Computed values

amorphous multicomponent oxide with In, Ga and Zn cations in a mole ratio of 5:1:6, O atom (bonded to 2 In and 2 Zn; 2.93 Å from the defect) at an O vacancy holding one H (charge +1; as H on metal; the missing O was bonded to 1 In and 3 Zn; nearest metals Zn at 1.8 Å, In at 2.1 Å, Zn at 2.4 Å, Zn at 2.4 Å and In at 3.6 Å) by DFT (r2SCAN) (remark: such values missed their lab check; a learned potential made the glass) → NQCC C_Q for ¹⁷O 1.24 MHz, asymmetry parameter of the nuclear quadrupole interaction 0.44
gas-phase electron-impact dissociative ionization e + CdCl₂ → CdCl⁺ + Cl + 2e by ωB97M-V//ωB97X-D3(BJ) (remark: not checked against measurements) → 0 K thermochemical threshold energy 12.50 eV
clean (100) surface of copper, full inhibitor layer of aniline (bound by aniline → C6H6N* + ½ H2), in-plane cell area 1.01 nm², areal density of 3.9 molecules/nm² by r²SCAN+rVV10 → average nitrogen–copper distance for the bonds that attach the adsorbate to the surface 2.01 Å, average carbon–copper distance for the bonds that attach the adsorbate to the surface 2.32 Å, average Bader charge on each molecule's largest adsorbed fragment -0.52 e, dipole moment change per cell with respect to the uninhibited surface (positive end outward = positive) 0.44 e Å
Si(100)-(2×1) with two H atoms per dimer, one at each end, F atom (bonded to Ta; F-Ta 1.87 Å; one of 4 alike) of intact adsorbed TaF5, coverage 0.85 × 10¹⁴ cm⁻² by r²SCAN ΔSCF on r²SCAN+rVV10 geometries (remark: its lab check passed, but had no case like this; less sure, as electrons probably drifted into a level that the hole pulls down) → binding energy E_b of the fluorine 1s level with respect to the vacuum level of the surface without adsorbates (calibrated to one measured line) 690.60 eV
alpha-quartz silicon dioxide (P3₂21, no. 154), carbon–hydrogen complex (C_O–Hᵢ), total spin moment of 1 μB in the 0 charge state and 0 μB in the -1 charge state by HISS (remark: this method missed its lab check) → charge-state transition level (-1/0) referenced to the VBM 5.99 eV, charge-state transition level (-1/0) under the CBM 2.98 eV
Sr2Au6Ga3 (R-3c), r2SCAN structure by PBEsol + Boltzmann transport with a constant relaxation time (remark: the same calculation in r2SCAN missed its lab check on Hall coefficients for a constant mean free path) → ordinary low-field Hall coefficient R_H for B ∥ a at 295 K (negative for electrons) -10.3 ×10⁻¹⁰ m³/C, ordinary weak-field Hall coefficient at 295 K with the field along the c axis (negative for electron-like carriers) -3.68 ×10⁻¹⁰ m³/C, orientationally averaged weak-field ordinary Hall coefficient at 295 K -8.11 ×10⁻¹⁰ m³/C
MoOBr₂* → MoOBr* + Br* on the Si-terminated (10-11) surface of hexagonal MoSi₂ by rev-vdW-DF2 → stretched Mo-Br bond length in the TS geometry (bond breaking) 3.27 Å, ν_imag of the transition state (magnitude, slab frozen) 70 1/cm, net Bader charge of the adsorbate at the transition state -1.69 e, ZPE correction to E_a,fwd -0.01 eV
amorphous Si2N2O, reaction Si-N + HF → Si-F + H-N of one molecule with one Si-N bond, at one 1.75 Å bond picked as typical, with the attacked Si bonded to 4 N, and the leaving N to 3 Si at angles of 109° and 121° to the bond by PBE0-D3(BJ) on r²SCAN+rVV10 geometries (remark: the same calculation in r2SCAN+rVV10 missed its lab check on reaction energies; a learned potential made the glass; the attacked bond doesn't fully break) → ΔE_r with respect to the isolated gas molecule and the empty glass host (exothermic if < 0) 0.23 eV
amorphous Al₂O₃ surface with F at an areal density of 7.2 atoms/nm², C atom (bonded to H and 3 F) of intact adsorbed CHF3, coverage 0.90 × 10¹⁴ cm⁻² by PBEsol ΔSCF on r²SCAN+rVV10 geometries (remark: not checked against measurements; one small patch, and a learned potential made the glass; the surface is metastable, as it has a lower form; less sure, as electrons probably drifted into a level that the hole pulls down) → C 1s CLS (ref. C bonded to H and 3 F in CHF₃ gas) 0.12 eV
zinc-blende Si₀.₅Ge₀.₅, interstitial vanadium atom, ordered compound, not a random alloy, M_tot(q = +2) = 3 μB, M_tot(q = +1) = 4 μB by DFT (r2SCAN) (remark: such barriers missed their lab check, and real ones can be far lower) → classical thermal barrier for hole capture from the 1D configuration-coordinate model, starting charge state +1 1.13 eV, Marcus hole-capture barrier, q = +1 1.04 eV
the gas-phase dissociation SiF2I → SiFI + F by ωB97M-V//ωB97X-D3(BJ) (remark: not checked against measurements) → ΔE_diss(0 K) 4.51 eV
the gas-phase reaction Si(NMe2)3(hfac) → Si(NMe2)3 + hfac, hfac: hexafluoroacetylacetonato by ωB97M(2)//PBE0-D3(BJ) (remark: not checked against measurements) → bond-breaking enthalpy at 298 K 472.3 kJ/mol
gas-phase reaction BMe2(OH) → BMe2 + OH by a collision-limit estimate on r²SCAN-D4//PBE0-D3(BJ) (remark: not checked against measurements) → log10 of an upper bound on the high-pressure rate constant in s⁻¹ at 200 °C -47.2, log10 of an upper bound on the high-pressure rate constant in s⁻¹ at 300 °C -35.6, log10 of an upper bound on the high-pressure rate constant in s⁻¹ at 400 °C -27.5
the reaction CCHCHCCHC* → CCHCHC* + CHC* on Si-terminated C54-TiSi2(111) by RPBE//rev-vdW-DF2 (remark: the surface itself rearranges) → energy barrier for the surface reaction from the adsorbed initial state 1.89 eV
the gas-phase ion-pair formation e⁻ + SnMe2Br → SnMe2⁺ + Br⁻ + e⁻ by PBE0-D3(BJ)//ωB97X-D3(BJ) (remark: not checked against measurements) → 0 K thermochemical threshold energy 6.87 eV
CoSi2 (Fm-3m), randomly placed Si vacancies, 12.1 per 100 lattice sites, or 18% of the Si sites by DFT-PBEsol (remark: the lattice partly rebuilt itself on relaxing; a cell changed shape, which a film might not allow; not fully relaxed) → typical nearest-neighbor distance d(Co–Co) 2.76 Å, typical nearest-neighbor distance from Co to Si 2.23 Å, typical nearest-neighbor distance d(Si–Si) 2.48 Å
W(110)/m-HfO₂(010)/W(110) MIM structure with 5.6 added oxygen atoms per nm², model's only W atom bonded to eight W and three O in the electrode in a stack by PBEsol on r²SCAN geometries (remark: atoms' shifts narrowly missed their lab check; one small model of the interface) → initial-state W 4f core-level shift relative to the average line inside the electrode 0.73 eV
OH-covered Cu₂O(100) (5.6 bridging OH per nm²), a model for native Cu oxide, reaction O-H* + WCl5 → O-WCl4* + HCl, in-plane cell area 1.43 nm², pressure of the gas 10 Pa by transition-state theory on rev-vdW-DF2//r²SCAN+rVV10 (remark: this method missed its lab check on sticking probabilities; a lower, reacted state exists; with estimated vibrations) → log10 of the reverse rate constant in s⁻¹ at 250 °C 7.6, log10 of the probability of reaction per gas-surface collision at 250 °C 0.0
clean TiN(100), tricarbonyl(trimethylenemethane)ruthenium adsorbed on a full inhibitor layer of ethanol (bound by EtOH → C2H5O* + ½ H2; 6.7 per nm²), less one molecule per cell,, in-plane cell area 1.78 nm², pressure of the gas 10 Pa by transition-state theory on r²SCAN+rVV10 (remark: not checked against measurements; with estimated vibrations) → base-10 logarithm of the equilibrium fractional coverage of the intact adsorbate at 250 °C, without reactions -8.7
Al2Lu (Fd-3m), Al vacancy by RPBE + transition-state theory with r²SCAN vibrations (remark: the same calculation in r2SCAN missed its lab check on diffusion in compounds) → log10 D_d (D_d in cm²/s, diffusivity of the defect itself, T = 300 °C) -8.2
ligand exchange reaction [Au(H₂O)₄]³⁺ + C₂H₂N₃⁻ → [Au(C₂H₃N₃)(OH)(H₂O)₂]²⁺ + H₂O in water, ligand, in any protonation state: 1,2,4-triazole by ωB97M-V/C-PCM//B3LYP-D4 with no outer waters (remark: the same calculation in ωB97M-V/SMD missed its lab check) → log10 of the complex formation constant at 25 °C 64.5
CHC adlayer on the Si-terminated NbSi₂(10-12) surface, 1.53 nm² surface supercell by rev-vdW-DF2 (remark: not checked against measurements; the surface itself rearranges) → average formation energy per adsorbate at a coverage of 6.5 nm⁻², relative to gas-phase CH₄ and H₂ 2.87 eV, average formation energy per adsorbate at a coverage of 7.8 nm⁻², relative to gas-phase CH₄ and H₂ 2.99 eV, average formation energy per adsorbate at a coverage of 9.1 nm⁻², relative to gas-phase CH₄ and H₂ 3.07 eV
amorphous In-Ga-Zn oxide (In:Ga:Zn = 3:2:1), In atom (with a share of the trapped electrons; neighbours O at 2.13, 2.16, 2.16, 2.29 and 2.30 Å; nearest metal Zn at 2.89 Å; 2.92 Å from the defect) at an O vacancy holding one H (charge -1; as H on metal; the missing O was bonded to 2 In and 2 Ga; nearest metals In at 2.0 Å, In at 2.3 Å, Ga at 2.3 Å, Ga at 2.3 Å and In at 2.9 Å) by DFT (r2SCAN) (remark: a learned potential made the glass; it may ionize in a larger cell; metals trap two of the electrons, and in HSE06 such forms are almost never as stable as charge +1) → gain ΔN_s in sphere-integrated s-state occupation, referenced to the same atom in the defect-free system 0.06
osmium (P6₃/mmc, no. 194), freestanding 0.41-nm-thick (11-20)-oriented thin film, 3-atomic-layer-thick film by PBEsol on rescaled r²SCAN geometries (remark: not checked against measurements) → energy ΔE above the bulk crystalline phase (T = 0 K) 1.770 eV per atom, surface excess energy based on nominal area at 0 K 4.18 J/m2
planar-constrained hexagonal h-ZnO with 25% of the cations replaced by Cd, zero pressure, one Zn₃₆Cd₁₂O₄₈ SQS by DFT (r2SCAN) (remark: not checked against measurements) → cell parameter a 3.518 Å, lattice constant c 4.581 Å
F/Ge(100), coverage 9.4 F nm⁻², adsorbed on the clean p(2×2) buckled-dimer reconstruction, surface unit cell of 1.28 nm² by HSE06//r²SCAN+rVV10 (remark: a rebuilt layer, which a real surface needn't reach; r2SCAN+rVV10 missed its lab check on level shifts) → modification-induced vacuum level shift, measured against the potential deep inside the slab 2.52 eV
the gas-phase reaction MoF6 + Si(OH)(NH2)3 → Mo(OSi(NH2)3)F5 + HF, second reactant: a molecular model of a silanol on nitride; surface modeled: silicon nitride by ωB97M-V//ωB97X-D3(BJ) (remark: not checked against measurements) → ΔH_r(T = 298 K) -39.5 kJ/mol, reaction free energy ΔG at 100 °C and 1 bar -30.0 kJ/mol, reaction free energy ΔG at 200 °C and 1 bar -26.7 kJ/mol, reaction free energy ΔG at 300 °C and 1 bar -23.4 kJ/mol, reaction free energy ΔG at 400 °C and 1 bar -20.0 kJ/mol
monoclinic gallia, calcium–hydrogen complex (Ca_Ga–Hᵢ), charge 0, at a 6-fold site of Ga, C1 symmetry, atom: the defect's H, with 1 O as neighbours by DFT (r2SCAN) → H···O distance to the nearest acceptor that the O–H bond points toward 1.61 Å, R(O···O) to the nearest acceptor faced by the O–H group 2.62 Å, θ(O-H...O) to the closest acceptor in front of the O-H bond 177 °
splitting of Si(CH₃)₂(OH)* into co-products Si(CH₃)₂* and OH* on the (0001) face of ruthenium by optB88-vdW//rev-vdW-DF2 (remark: the same calculation in rev-vdW-DF2 missed its lab check) → energy barrier for the surface reaction from the adsorbed initial state 0.78 eV
oxygen-vacancy–sulfur complex near the interface of an amorphous Al₂O₃ film on amorphous InGaZnO₄, within non-crystalline InGaZnO₄, 6.4 Å from interface no. 1 by hybrid DFT (HSE06) (remark: one site in one model; one charge is only metastable; the glass itself may hold the carrier; its depth differs with its charge; this method missed its lab check) → (+2/+1) charge transition level above the VBM of amorphous InGaZnO₄ 3.14 eV
Cl-loss channel forming TiCl₂I⁻ in DEA to gaseous TiCl₃I by r²SCAN-D4//ωB97X-D3(BJ) (remark: not checked against measurements) → 0 K thermochemical threshold energy 2.11 eV
the gas-phase dissociative ionization e⁻ + CoCp(C2H4)2 → Co(C2H4)2 + Cp⁺ + 2 e⁻ by ωB97M-V//ωB97X-D3(BJ) (remark: not checked against measurements; the double hybrid and the other functionals disagree; spin-contaminated) → 0 K thermochemical threshold energy 11.05 eV